Hf$_3$Zr$_2$N$_5$ in Immm, neutral hafnium-site vacancy (site 1 of 2), 30-atom cell, from the pure elements | MACE-MPA-0 (machine-learned potential) | energy of formation: 2.3 eV
HfZrGeSnO$_8$ in I$\bar{4}$, neutral interstitial hydrogen atom, 24-atom cell, from the pure elements | r²SCAN (remark: doubtful: it includes the strain energy of another functional's geometry) | energy of formation: 3.0 eV